DFT results

Si2N2O, recoiling Si atom, sinoite structure, c < b < a, PKA with 3 N and 1 O nearest neighbours, 200 atoms at 0 K, launch direction about 3° from a bond, pointing toward that neighbour, 3° from the closest bond, 97° from c, closest pass 0.1 Å to the O atom 1.6 Å ahead, a single trajectory at a recoil energy of 32.6 eV by RPBE on r2SCAN geometries (remark: not checked against measurements) → stored energy E_stored of the displacement damage after structural relaxation 6.71 eV
HfO2, recoiling O atom, monoclinic baddeleyite lattice (a < b < c, β = 99°), recoil atom with 3-fold Hf coordination, simulation box of 192 atoms at 0 K, initial velocity roughly 3° from [010] and 40° from the vector to a bonded neighbor, along a line passing 1.2 Å from the O atom 2.5 Å in front by r2SCAN molecular dynamics (remark: not checked against measurements) → excess energy of the relaxed damaged cell over the undamaged cell following a recoil of 22.6 eV 4.97 eV, excess energy of the relaxed damaged cell over the undamaged cell following a recoil of 24.8 eV 5.17 eV
MoS2, recoiling Mo atom, 2H polytype (6 S neighbours), 150-atom box at 0 K on the r2SCAN+rVV10 lattice, knock-on velocity parallel to [1 -0.71 -0.29 -0.73], 24° from head-on at a bonded neighbour, clearing the S atom 2.2 Å ahead by 1.0 Å, single 20.6 eV knock-on run by RPBE on r2SCAN geometries (remark: not checked against measurements; run without spin, though a magnetic state lies lower) → stored energy E_stored of the displacement damage after structural relaxation 8.50 eV
ZnGaInO4, recoiling O atom, layered Ga/Zn-ordered structure (b < a < c), PKA bonded to 1 Ga and 3 In, 182-atom supercell at 0 K, recoil along [-0.93 1 -0.13], 51° from aiming at a bonded neighbour, passing 0.7 Å from the O atom 3.3 Å ahead by r2SCAN molecular dynamics (remark: not checked against measurements) → excess energy of the relaxed damaged cell over the undamaged cell following a recoil of 20.6 eV 5.91 eV
WSe2, recoiling Se atom, 2H, bonded to 3 W, 150 atoms at 0 K, r2SCAN+rVV10 lattice, kick [-0.11 -0.89 1 -0.55], 104° off bond, 1.2 Å impact parameter with the Se atom 4.9 Å ahead, one run after a 11.9 eV kick by HSE06 on r2SCAN geometries (remark: not checked against measurements) → stored energy E_stored of the displacement damage after structural relaxation 6.87 eV
ordered In0.5Ga0.5As, recoiling As atom, CuAu-ordered zinc blende structure, bonded to 2 Ga and 2 In, 144-atom cell at 0 K, kicked along [1 -0.15 -0.7], 42° from pointing at a bonded neighbour, on a line that passes 1.1 Å from the As atom 4.2 Å ahead, one trajectory after a recoil of 15.7 eV by HSE06 on r2SCAN geometries (remark: not checked against measurements) → stored energy E_stored of the displacement damage after structural relaxation 5.87 eV
cubic BN (No. 216), recoiling N atom, 4 B nearest neighbours, 184-atom supercell at 0 K, initial velocity ~3° from [-1-1-1] and 3° from the vector to one of those neighbours, aimed to miss the B atom 1.6 Å ahead by 0.1 Å by r2SCAN molecular dynamics (remark: not checked against measurements) → excess energy of the relaxed damaged cell over the undamaged cell following a recoil of 106 eV 20.23 eV
cubic InP (No. 216), recoiling In atom, E_recoil = 14.3 eV, single run, T = 0 K, N = 144 atoms, CN = 4 (P), PKA direction [0.34 0.92 -1], 49° off the PKA→P bond vector, impact parameter b = 1.0 Å to In 4.0 Å ahead by HSE06 on r2SCAN geometries (remark: not checked against measurements) → stored energy E_stored of the displacement damage after structural relaxation 5.64 eV
GaN (P63mc), recoiling N atom, wurtzite structure, bonded to 4 Ga, 192-atom cell at 0 K, kicked about 3° off the line of one of its bonds, towards that neighbour, 3° from pointing at a bonded neighbour, 71° from the c axis, on a line that passes 0.1 Å from the Ga atom 1.9 Å ahead, one trajectory after a recoil of 29.7 eV by PBEsol on r2SCAN geometries (remark: not checked against measurements) → stored energy E_stored of the displacement damage after structural relaxation 7.39 eV
cubic GaSb (No. 216), recoiling Sb atom, PKA coordinated by 4 Ga, 144-atom supercell, 0 K, recoil direction [0.17 -1 0.01], 48° from the direction to a bonded neighbor, impact parameter 1.8 Å with the Ga atom 4.8 Å ahead, single trajectory, PKA energy 15.7 eV by RPBE on r2SCAN geometries (remark: not checked against measurements) → stored energy E_stored of the displacement damage after structural relaxation 1.27 eV
WS2, recoiling W atom, 2H phase, S coordination 6, 150 atoms, 0 K, r2SCAN+rVV10 a and c, Miller-Bravais recoil direction [-1 0.5 0.5 0.29], 24° from the nearest bond, impact parameter 1.0 Å relative to the S atom 2.2 Å ahead by r2SCAN molecular dynamics (remark: not checked against measurements) → excess energy of the relaxed damaged cell over the undamaged cell following a recoil of 20.6 eV 9.57 eV
cubic AlSb (No. 216), recoiling Al atom, PKA coordinated by 4 Sb, 144-atom supercell, 0 K, recoil direction [-1 -0.72 0.65], 11° from the direction to a bonded neighbor, impact parameter 0.5 Å with the Sb atom 2.6 Å ahead, single trajectory, PKA energy 18.8 eV by DFT (r2SCAN) (remark: not checked against measurements; run without spin, though a magnetic state lies lower) → stored energy E_stored of the displacement damage after structural relaxation 4.35 eV